r²SCAN-D4/SMD//B3LYP-D4 gives the aqueous cleavage of the Si-Ge bond of SiH-Ge at a corner of a ten-atom cage cut from silicon and capped with H, as on a (111) face, with Si elsewhere (a cluster model of SiGe) by water (3 further explicit waters, in pure water, associative path) (remark: this method missed its lab check; rough, as its top isn't a saddle; ωB97M-V's barriers for Ge and SiGe are far above those from measured etch rates) an activation free energy at 25 °C (largest rise from the reactants or any earlier minimum) of 119.5 kJ mol⁻¹ and a log10 of the per-bond transition state theory rate in s⁻¹ at 25 °C in pure H2O of -8.1.
harmonic transition-state theory on r²SCAN+rVV10//rev-vdW-DF2 gives the dissociation of adsorbed Co(CO)3(NO) into adsorbed Co(CO)2(NO) and CO on the Co/Si-terminated CoSi(100) surface bearing 5.1 CH3 per nm² (1.17 nm² cell) (remark: the same calculation in rev-vdW-DF2 missed its lab check on clean surfaces' barriers; the surface itself rearranges; the layer rearranges into a higher form than its reference, and a lower one may exist; an adsorbed state may be short-lived; the barrier may be too high, as the path starts above the reactants' lowest state; the slab's lower magnetic state isn't used; may be too fast, as any rise to the separated fragments isn't counted) a lg(k_fwd/s⁻¹) at 200 °C of 0.3, a lg(k_fwd/s⁻¹) at 300 °C of 2.4 and a lg(k_fwd/s⁻¹) at 400 °C of 3.9.
LAK ΔSCF on r²SCAN geometries gives an O atom (neighbours Ga at 1.88 Å (which has 5 O), Ga at 2.01 Å (6 O), In at 2.17 Å (6 O), In at 2.34 Å (6 O); 2.69 Å from the defect) at an O vacancy (charge +2; the missing O was bonded to 1 In and 2 Ga; nearest metals Ga at 2.1 Å, In at 2.1 Å, Ga at 2.2 Å, Ga at 2.6 Å and Ga at 3.4 Å) in a-InGaO (In:Ga = 1:2) (remark: not checked against measurements; a learned potential made the glass; without the cell's charged background, about 0.2 eV higher per unit of positive charge) an O 1s core-level binding energy shift relative to the O average in the defect-free film of 0.26 eV.
r²SCAN+rVV10 predicts that the reaction Zn-O + NH3 → Zn-NH2 + H-O of one molecule with one Zn-O bond in amorphous InGaZnO4 (at one 1.95 Å bond picked for a low transition state and for a low product, with the attacked Zn bonded to 4 O, and the leaving O to 2 Zn, 1 Ga and 1 In at angles of 90°, 104° and 157° to the bond, with the molecule beside it, before it reacts) (remark: a learned potential made the glass; other bonds change too) has an internuclear distance r between the attacked zinc and the leaving oxygen of 1.99 Å, a Zn(attacked)–N(molecule) distance of 3.00 Å, an interatomic distance between the reacting molecule's N and the migrating H of 1.03 Å and an O···H distance (leaving atom to transferred atom) of 3.31 Å.